DFT results

crystal  case  theory  remark  per-cell infrared absorption intensity for light polarized normal to the surface [km/mol]
hydroxylated α-cristobalite SiO2(101) (single silanols, 4.9 OH/nm²)  band of the O-H stretch of weakly hydrogen-bonded OH bonded to Mo and Si (one mode per cell) at the reacting site after the step O-MoOCl3* + H → O-MoOCl2* + HCl (earlier: MoOCl4 binds at O-H and loses Cl as HCl), 1.6 nm² surface cell  r2SCAN+rVV10  not checked against measurements; the product may have lower forms  0.8
H-saturated Si(100)-2×1 (two H per dimer, one on each Si)  band of the symmetric C-H stretch of CH3 bonded to O (3 modes per cell) at the reacting site after the step Si-H* + Hf(OMe)4 → Si-Hf(OMe)3* + MeOH, 1.2 nm² surface cell  DFT-PBEsol  not checked against measurements; the product may have lower forms  45